[vdW-DF2] Sc3SbTe2 (C2/m), Immm order: density of states N(E) averaged over approximately EF ± 0.4 eV = 0.744 states/eV per atom